Computed values

Calculations on layered lithium niobite (under biaxial strain of -1% in the (11-20) plane) with optB88-vdW yield an electron effective mass of 1.46 m₀.

Calculations on SnF2Br2 (Cmmm) (-1.2% biaxial strain in the (010) plane) with r²SCAN+D3(BJ) yield an electron effective mass of 0.42 m₀.

With DFT (PBE), we obtain for a free-standing 2D crystal of MoS4W (+1% in-plane uniaxial strain perpendicular to the shortest lattice vector) an electron effective mass of 0.38 m₀.

With AM05, we obtain for HfSiC2 (P3m1) (-1% uniaxial strain along [0001]) an electron effective mass of 0.32 m₀.